Formula, Case, Functional, Remark, Result
bare W(110), "MoCl5 adsorbed on a full inhibitor layer of 1,2-ethanedithiol (bound by ethanedithiol → C2H4* + 2 S* + H2; 2.0 per nm²), 1.48 nm² cell, gas at 10 Pa", transition-state theory on rev-vdW-DF2//r²SCAN+rVV10, not checked against measurements; with estimated vibrations, "log10 of the equilibrium fractional coverage by the intact molecule, ignoring reactions (400 °C) -6.7"
amorphous Si3N4 surface with 4.3 F atoms and 4.3 NH groups per nm², "(cyclopentadienyl)tris(dimethylamido)hafnium adsorbed, supercell area 1.16 nm², p_gas = 10 Pa", transition-state theory on ωB97M-V//r²SCAN+rVV10, not checked against measurements; one patch of a glass that a learned potential made; the adsorbed molecule has a nearly broken bond; the slab has a lower form, "log10 of the equilibrium fractional coverage by the intact molecule, ignoring reactions (250 °C) -7.0"
amorphous HfO2 with 6.7 OH per 100 Å² of surface, "tetrakis(dimethylamido)hafnium adsorbed on a full inhibitor layer of (diethylamino)trimethylsilane (bound by SiMe3(NEt2) + H* → SiC3H9* + C4H11N; 2.5 per nm²), less one molecule per cell,, supercell area 1.19 nm², p_gas = 10 Pa", transition-state theory on HSE06-D3(BJ)//r²SCAN+rVV10, not checked against measurements; one patch of a glass that a learned potential made; with estimated vibrations, "log10 of the equilibrium fractional coverage by the intact molecule, ignoring reactions (250 °C) -4.1"
amorphous SiO2 with 4.1 OH per nm², "MoO2Cl2 adsorbed on a full inhibitor layer of methanesulfonic acid (bound by MeSO3H + OH* → CH3SO3* + H2O; 3.4 per nm²), 1.45 nm² cell, gas at 10 Pa", transition-state theory on optB88-vdW//r²SCAN+rVV10, not checked against measurements; one patch of a glass that a learned potential made; the slab has a lower form; with estimated vibrations, "log10 of the equilibrium fractional coverage by the intact molecule, ignoring reactions (400 °C) -8.1"
hydroxylated monoclinic ZrO2(-111) with 4.5 bridging OH nm⁻², "tricarbonyl(trimethylenemethane)ruthenium adsorbed on a full inhibitor layer of bis(dimethylamino)dimethylsilane (bound by SiMe2(NMe2)2 + H* → SiC4H12N* + C2H7N; 2.3 per nm²), supercell area 1.33 nm², p_gas = 10 Pa", transition-state theory on r²SCAN+rVV10, not checked against measurements; the reference layer relaxed to a lower form; with estimated vibrations, "log10 of the equilibrium fractional coverage by the intact molecule, ignoring reactions (250 °C) -10.7"
clean Ru(0001) surface, "RuO4 adsorbed on a full inhibitor layer of trimethylamine (bound by NMe3 → C3H8N* + ½ H2; 3.2 per nm²), supercell area 1.57 nm², p_gas = 10 Pa", transition-state theory on optB88-vdW//r²SCAN+rVV10, not checked against measurements; with estimated vibrations, "log10 of the equilibrium fractional coverage by the intact molecule, ignoring reactions (250 °C) 0.0"
amorphous Al2O3 with 7.2 OH per 100 Å² of surface, "C6H6 adsorbed, supercell area 1.11 nm², p_gas = 10 Pa", transition-state theory on rev-vdW-DF2//r²SCAN+rVV10, not checked against measurements; includes a surface proton's move; one patch of a glass that a learned potential made; the slab has a lower form, "log10 of the equilibrium fractional coverage by the intact molecule, ignoring reactions (250 °C) -6.4"
bare Mo(110), "bis(ethylbenzene)molybdenum adsorbed on a full inhibitor layer of acetic acid (bound by AcOH → C2H3O* + O* + ½ H2; 3.9 per nm²), less one molecule per cell,, 1.54 nm² cell, gas at 10 Pa", transition-state theory on r²SCAN+rVV10, "not checked against measurements; the adsorbed precursor is ionized, so this holds only at about one per cell; with estimated vibrations", "log10 of the equilibrium fractional coverage by the intact molecule, ignoring reactions (250 °C) -0.1"